an interstitial Sb solute atom in hydrogenated amorphous silicon carbonitride SiCN:H (39% H) (q = +1, EF = Eg/2 above the VBM, average of the lowest-energy sites of all cells) was studied in DFT (r2SCAN) (remark: not checked against measurements; the glass is a bond-switching model; the glass settled further in some cells), where its incorporation energy with respect to bulk Sb equals 2.38 eV and its insertion energy relative to an isolated Sb atom equals -0.17 eV.
Within DFT (r2SCAN), the H_i-C_Si associate in elemental silicon-I (charge -1, C3v symmetry, atom: the defect's C, with 1 H and 3 Si as neighbours) is found to have a single-atom spring constant k_max along the stiffest direction with all other atoms clamped of 25.8 eV/Å², a second-largest eigenvalue of the single-atom Hessian (all other atoms frozen) of 18.0 eV/Å² and a lowest eigenvalue of the single-atom Hessian (all other atoms frozen) of 17.3 eV/Å².
pseudomorphic Ru on bare TiN(100) was studied in r²SCAN+rVV10, where its coherency strain relative to bcc (100) with the same volume per atom (tensile positive) equals -0.2 %.
Within r²SCAN with HSE06 band edges, Zn_i in Dy2O3 (dysprosium sesquioxide) in Ia-3 (remark: a lower state may be missing; a charge may not be stable; the host's gap may be too narrow; 4f levels left out) is found to have a (−/2−) level relative to the valence band maximum of 5.26 eV and a (−/2−) level's depth below the conduction band minimum of 0.20 eV.
Within DFT (r2SCAN), diffusion of interstitial N in TiAl (titanium monoaluminide) in P4/mmm (highest saddle point for diffusion in the (001) plane, N coordinated by 2 Al and 2 Ti) (remark: run without spin, though r2SCAN would give the crystal moments) is found to have a Bader charge on N of -2.20 e and a N Bader volume of 13.5 Å3.
Within r²SCAN-D4//ωB97X-D3(BJ), the gas-phase dissociation TeBr2 → TeBr + Br (remark: not checked against measurements) is found to have a D_0 of 2.09 eV.
the O-transfer step from adsorbed N2O to the Ni(111) surface, N2O* → N2* + O* was studied in harmonic transition-state theory on rev-vdW-DF2 (remark: this method missed its lab check on barriers), where its base-10 logarithm of the forward reaction rate constant in s⁻¹ at 200 °C equals 11.8, its base-10 logarithm of the forward reaction rate constant in s⁻¹ at 300 °C equals 11.9, its base-10 logarithm of the forward reaction rate constant in s⁻¹ at 400 °C equals 12.1, its common logarithm of the rate constant of the back reaction in s⁻¹ per site, at 300 °C and unit coverages equals -12.4 and its log10 γ at 300 °C, γ = reaction probability per gas-surface collision equals -0.1.
the reaction CCCC* → 2 C2* on Al/Co-terminated CoAl(110) was studied in harmonic transition-state theory on r²SCAN+rVV10//rev-vdW-DF2 (remark: the same calculation in rev-vdW-DF2 missed its lab check on barriers; the energy of spin polarization is rev-vdW-DF2's; the slab's lower magnetic state isn't used), where its base-10 logarithm of the forward reaction rate constant in s⁻¹ at 200 °C equals -6.8, its base-10 logarithm of the forward reaction rate constant in s⁻¹ at 300 °C equals -3.3 and its base-10 logarithm of the forward reaction rate constant in s⁻¹ at 400 °C equals -0.9.
Within ωB97X-D3(BJ), gaseous BH3(CO)⁺ (doublet, rearranged, cation of: carbonyltrihydridoboron) is found to have a Hirshfeld charge on B of 0.22 e, a min. signed Hirshfeld charge on one H atom of 0.03 e, a highest Hirshfeld charge on any H atom of 0.17 e, a Hirshfeld spin on B of 0.51, a minimum H atomic spin population (Hirshfeld) of 0.02 and a maximum Hirshfeld Nα − Nβ on one H atom of 0.12.
A Ga atom (neighbours O at 1.83, 1.86, 1.86 and 1.90 Å; nearest metal Ga at 3.00 Å; 2.71 Å from the defect) at interstitial H (charge 0; as H on metal; nearest metals Zn at 1.7 Å, Ga at 1.9 Å, Ga at 2.7 Å, Zn at 2.9 Å and Ga at 2.9 Å) in gallium zinc oxide (amorphous, 1 Ga per 2 Zn) was studied in DFT (r2SCAN) (remark: a learned potential made the glass; the structure isn't a minimum in HSE06; this method's Ga and In couplings were 30 to 70% too small in two measured radicals; the isotropic part lacks core polarization; this form is never the stable one in HSE06), where its isotropic average Tr(A)/3 of the ⁶⁹Ga hyperfine tensor equals -25.5 MHz, its ⁶⁹Ga hyperfine tensor eigenvalue closest to zero equals -24.4 MHz, its principal ⁶⁹Ga hyperfine coupling constant of intermediate magnitude equals -25.8 MHz and its ⁶⁹Ga hyperfine principal value (largest in magnitude) equals -26.3 MHz.
Within rev-vdW-DF2, the step in which adsorbed CH3N(CH3)CH2C(CH3)(O)O and adsorbed O react to give adsorbed CH3N(CH2)CH2C(CH3)(O)O and adsorbed OH on Cu(111) is found to have a length of the breaking C-H bond in the transition state of 1.38 Å, a TS H···O distance (bond formation) of 1.19 Å, a transition-state imaginary-mode wavenumber with immobile slab atoms, sign dropped of 1132 cm-1, a transition-state net Bader charge of the adsorbate of -1.59 e and a zero-point energy correction to the forward activation energy of -0.21 eV.
The v_Ga-B_Ga associate in wurtzite gallium mononitride in P6_3mc (charge 0, spin 3/2, about C1 symmetry, nucleus: N with 3 Ga at 1.92 to 1.93 Å, 3.61 Å from the atom with the most spin) was studied in hybrid DFT (HSE06), where its principal component of A(¹⁴N) with the smallest absolute value equals -0.08 MHz, its nitrogen-14 hyperfine interaction tensor eigenvalue with the middle absolute value equals -0.15 MHz, its A(¹⁴N) principal value (largest in magnitude) equals 36.8 MHz and its core-polarization contribution to the ¹⁴N isotropic hyperfine coupling constant equals -12.6 MHz.
A free-standing 1.82 nm thick (110) film of NiAl in Pm-3m (9 atomic layers, with 8.6 H atoms/nm² adsorbed in an ordered layer on the top face) was studied in RPBE on rescaled r²SCAN geometries, where its DOS at EF per conductor atom equals 0.445 states/(eV atom).
dissociative electron attachment to gas-phase HCN yielding CH⁻ + N (parent molecule: hydrogen cyanide) was studied in CCSD(T)//ωB97X-D3(BJ) (remark: not checked against measurements), where its thermochemical onset at 0 K equals 8.31 eV.
Within transition-state theory with Eckart tunneling on PW6B95-D3(BJ)//ωB97X-D3(BJ), the gas-phase proton-transfer reaction BBr3 + HI → BBr2I + HBr (remark: the same calculation in ωB97M-V missed its lab check on rates) is found to have a log10 of the bimolecular rate constant in cm³/(molecule·s) at 100 °C (high-pressure limit) of -25.1, a log10 of the bimolecular rate constant in cm³/(molecule·s) at 200 °C (high-pressure limit) of -22.6, a log10 of the bimolecular rate constant in cm³/(molecule·s) at 300 °C (high-pressure limit) of -20.8 and a log10 of the bimolecular rate constant in cm³/(molecule·s) at 400 °C (high-pressure limit) of -19.6.
An O atom (of a hydroxyl; neighbours Zn at 1.95 Å (which has 4 O), Zn at 2.17 Å (4 O), In at 2.27 Å (6 O); H at 0.972 Å; 0.97 Å from the defect) at interstitial H (charge -1; as a hydroxyl; nearest metals Zn at 2.3 Å, In at 2.4 Å, Zn at 2.4 Å, Zn at 2.5 Å and Zn at 2.8 Å) in amorphous InGaZnO4 was studied in LAK on r²SCAN geometries (remark: such values missed their lab check; a learned potential made the glass; it may ionize in a larger cell; metals trap two of the electrons, and in HSE06 such forms are almost never as stable as charge +1; includes a lasting rearrangement of the glass), where its nuclear quadrupole coupling constant C_Q of ¹⁷O equals -5.71 MHz and its electric field gradient asymmetry parameter equals 0.32.
Within PBE0-D3(BJ)/SMD//B3LYP-D4, bond-breaking attack by aqueous HF, with H3PO4 present, on the Si–O bond of the low-k SiOCH model cluster Si(CH3)(OH)2–OSiH3 (1 M pre-complexed etchant, +3 explicit H2O, associative route) (remark: this method missed its lab check) is found to have a Gibbs free energy barrier at 25 °C (largest rise from the reactants or any preceding minimum) of 65.6 kJ mol⁻¹ and a log10 of the reaction rate per bond in 1/s from the Eyring equation at 25 °C with the preassociated etchant complex at 1 M of 1.3.
Within PBEsol ΔSCF on r²SCAN+rVV10 geometries, a surface O atom (bonded to Si, and to Mo of the adsorbate; 0.1 Å above the adsorbate-free surface's top heavy atom) beside reacted MoOCl4 (split into Cl3MoO (on O) and Cl (on Si)) on a-SiO2 (4.1 F/nm²) (coverage 0.69 × 10¹⁴ cm⁻²) (remark: its lab check passed, but had no case like this; one small patch, and a learned potential made the glass; the surface is metastable, as it has a lower form; other products may be lower) is found to have a binding energy Eb of the oxygen 1s level with respect to the vacuum level of the surface without adsorbates (calibrated to one measured line) of 538.03 eV and an O 1s CLS relative to the substrate component of -0.74 eV.
the reaction (CH3)3CNH* → (CH3)3CN* + H* on N-terminated ε-TaN(10-11) was studied in RPBE//rev-vdW-DF2, where its forward activation barrier from the adsorbed reactant equals 0.89 eV.
the intermediate species in Ga–N bond rupture via Cl⁻ attack on Ga(OH)2(H2O)-NHGa(OH)2(H2O) (a molecular model of GaN) in aqueous medium (3 further explicit waters, etchant at 1 mol/L, a path on which the metal first binds the new group; at this point: with the bond whole and a new group other than water on the metal) was studied in B3LYP-D4/C-PCM, where its length of the Ga–N bond to the leaving group equals 1.969 Å, its d(Ga–Cl) of the new bond equals 2.238 Å and its angle subtended at the central atom by the added group and the leaving group equals 106 deg.
Within rev-vdW-DF2, the surface reaction SiI2OC(CH3)(CHC(CH3)(O))(ads) → acac(ads) + SiI2(ads) on IrSi(011) with Si termination (lattice parameters b < a < c) (acac: acetylacetonate) (remark: this method missed its lab check) is found to have a forward activation barrier from the adsorbed reactant of 1.16 eV.
Within PBEsol + harmonic transition-state theory on rescaled r²SCAN geometries and vibrations, diffusion of interstitial H in NiSi (nickel monosilicide) in Pnma (∥ [010] (fastest axis), w/o tunneling) (remark: not checked against measurements) is found to have a log10 of the diffusion coefficient in m²/s at 100 °C of -11.4, a log10 of the diffusion coefficient in m²/s at 400 °C of -9.0, a log10 of the diffusion coefficient in m²/s at 800 °C of -7.9, an effective activation energy of diffusivity, −kB d(ln D)/d(1/T), at 400 °C of 0.40 eV and a log10 of the diffusion pre-exponential factor D0 (m²/s) at 400 °C of -6.0.
an O vacancy holding two H in amorphous In-Ga-Zn oxide (In:Ga:Zn = 1:3:2) was studied in DD-PBE0 (remark: a learned potential made the glass; not checked against measurements), where its transition energy E(+2/0), standard deviation over sites equals 0.24 eV and its site-to-site variation (standard deviation) of the +2/0 level, after any energetically favorable hop at each charge equals 0.34 eV.
Within ωB97M-V/SMD//B3LYP-D4, the second intermediate of Ga-P bond breaking in the aqueous etching of GaP by HF (modeled with the Ga(OH)2(H2O)-PH2 cluster) (6 further explicit waters, etchant at 1 mol/L, a path on which the metal first binds the new group; at this point: with the bond whole and a new group other than water on the metal) is found to have a Wiberg bond order between the central Ga and the leaving P of 0.43, a partial charge on the central Ga from IAO population analysis of 1.25 e, an intrinsic atomic orbital (IAO) charge of the departing phosphorus of 0.22 e and a Ga–F Wiberg index for the newly created bond of 0.45.
Within RPBE//rev-vdW-DF2, the reaction ScCp2* + AlH(CH3)2Cl* → ScHCp2* + Al(CH3)2Cl* on Al/Sc-terminated Al3Sc(111) (remark: this method puts whole depositions too far uphill) is found to have an energy change of the surface reaction, each species adsorbed on its own of -0.15 eV.
an isolated K⁰–Ca⁰ atom pair (most stable electronic state found, E = 0 for the dissociated atoms) was studied in scalar-relativistic r²SCAN (remark: not checked against measurements), where its energy relative to the separated atoms at R = 3 Å equals 0.492 eV, its energy relative to the separated atoms at R = 3.25 Å equals 0.198 eV, its energy relative to the separated atoms at R = 3.5 Å equals -0.065 eV and its energy relative to the separated atoms at R = 3.75 Å equals -0.209 eV.
the gas-phase dissociation Ir(iPr-amd)(CO)2⁻ → Ir(CO)2 + iPr-amd⁻ (iPr-amd: N,N'-diisopropylacetamidinato) was studied in ωB97M-V//ωB97X-D3(BJ) (remark: not checked against measurements), where its dissociation energy at 0 K equals 2.56 eV.
Within HSE06-D3(BJ)//r²SCAN+rVV10, the reaction O-H* + PH3 → O-PH2* + H2 on amorphous Al2O3 film surface with an areal OH density of 7.2/nm² (in-plane cell area 1.11 nm²) (remark: not checked against measurements; one patch of a glass that a learned potential made; other bonds change too; the slab has a lower form) is found to have a ΔE_rxn (separated reactants → adsorbed products) of -0.19 eV, a ΔE, separated reactants → separated products of -0.11 eV and a gaseous product desorption energy of 0.09 eV.
Within PW6B95-D3(BJ)//ωB97X-D3(BJ), the reactant complex of the gas-phase reaction Hf(N(CH3)2)4 + SiH(NH2)3 → HfH(N(CH3)2)3 + Si(NH2)3(N(CH3)2) (singlet; second reactant: a molecular model of a hydride on nitride; surface modeled: silicon nitride) (remark: not checked against measurements) is found to have a ΔH_298 with respect to the isolated reactants of -96.7 kJ mol⁻¹.
An O atom (in C6H15O3Si; bonded to C and Si; accepting an H bond from N; one of 3 alike) of the adsorbed product of the step N-H* + Si(OEt)4 → N-Si(OEt)3* + EtOH on (0001) face of beta-Si3N4 bearing 6.0 NH2 and 6.0 NH species per square nanometre (coverage 0.67 × 10¹⁴ cm⁻²) was studied in r²SCAN on r²SCAN+rVV10 geometries (remark: the product may have lower forms), where its O Bader charge (ground state) equals -1.39 e, its Bader charge of O with the core hole (hole charge included) equals -0.79 e and its adsorbate Bader electron gain in the core-hole state (overstates charge transfer) equals 0.11.
the reaction TiHNCl* → TiHN* + Cl* on N/Ti-terminated TiN(100) was studied in harmonic transition-state theory on rev-vdW-DF2 (remark: this method missed its lab check on barriers), where its base-10 logarithm of the forward reaction rate constant in s⁻¹ at 200 °C equals -1.6, its base-10 logarithm of the forward reaction rate constant in s⁻¹ at 300 °C equals 0.9, its base-10 logarithm of the forward reaction rate constant in s⁻¹ at 400 °C equals 2.7 and its common logarithm of the rate constant of the back reaction in s⁻¹ per site, at 300 °C and unit coverages equals 11.6.
Within DFT-PBEsol, randomly placed interstitial O atoms in Ir (iridium) in Fm-3m (N_defects/N_sites = 12.0/100) is found to have a r.m.s. atomic displacement √⟨u²⟩ relative to the lattice sites of 0.24 Å, a largest principal strain against the perfect crystal at equal volume (in any cell, uncertain by up to 2 points) of 0.7 % and an average CN (interstitial–Ir) of 4.